Calculated properties

KMn$_{3}$AsS$_{2}$ (No. 71)
functional: r²SCAN
net magnetization: 0.0 Bohr magnetons per atom

TaNiP$_{2}$ (No. 62)
functional: r²SCAN
average volume per atom: 14 Å³/atom

CsHg2I4Br (I222), no spin
functional: r²SCAN
ΔE$_{f}$: -0.7 eV per atom

Sr$_{2}$CaSnSe$_{4}$ (No. 123)
functional: r²SCAN
average volume per atom: 29 Å³/atom

LiAg$_{3}$HfSe$_{4}$ (No. 215)
functional: HSE
calculated smallest valence-to-conduction band separation at the same k-point: 2.54 eV

Ca(BH4)2 (P42/m)
functional: r²SCAN
average volume per atom: 9 Å³/atom

vacancy-ordered double perovskite Cs2PbCl6 (Fm-3m)
functional: r2SCAN+U
ΔE$_{f}$: -1.6 eV per atom

BaCu2O4 (Fmmm)
functional: diffusion Monte Carlo on cohesion (with LDA's fixed nodes)
DMC cohesive energy: 3.84 eV per atom